First-principles data

substrate-free Hf₀.₅Zr₀.₅O₂ film with a thickness of 6 cation layers, cut parallel to the (010) plane of the polar Pca21 crystal, c-axis polarization, alternating hafnium and zirconium planes, HF uptake of 1 per 27 Å² per side; one-shot HSE06 on r²SCAN+rVV10 orbitals and geometries (remark: not checked against measurements; sensitive to the arrangement of H); ionisation energy minus that of the adsorbate-free film (taken from the bulk valence band edge, mean of both sides) 0.57 eV